The (10-2) surface plane of Bi2Ge2O7 (P2_1/c, no. 14) was studied in r2SCAN, where its ionisation energy equals 5.79 eV.
The (201) surface plane of Ba2ZrTe2Se2 (Pbam, no. 55) was studied in r²SCAN+rVV10, where its ionisation energy equals 4.48 eV.
The (011) surface plane of SrCu2O4 (Fmmm, no. 69) was studied in r²SCAN+rVV10, where its ionisation energy equals 5.59 eV.
Within r²SCAN+rVV10, the (0001) surface plane of Mo2AsTe4 (R-3m, no. 166) is found to have an ionisation energy of 4.63 eV.